NaVCl4 [C2/c] by r2SCAN+U+rVV10 -> Na-site Vzz -0.48 ×10²¹ V/m², asymmetry parameter of the electric field gradient at Na 0.88, modulus of the sodium nuclear quadrupole coupling e²Qq/h 1.20 MHz, highest zero-field quadrupole resonance frequency of the Na nuclei 0.675 MHz, V-site Vzz -8.13 ×10²¹ V/m², asymmetry parameter of the electric field gradient at V 0.01
Sr2CePaO6 [P2_1/c] by DFT-r2SCAN -> enthalpy of formation -3.58 eV atom⁻¹
Hf2MnAl3 [P63/mmc] by DFT-r2SCAN -> nearest-neighbour Al–Al distance 2.60 Å, Mn–Al nearest-neighbor distance 2.62 Å, Hf–Al nearest-neighbor distance 3.02 Å
K3CeY2Se6 [C2/m] by r2SCAN+rVV10 -> Y-site Vzz 1.12 ×10²¹ V/m², asymmetry parameter of the electric field gradient at Y 0.01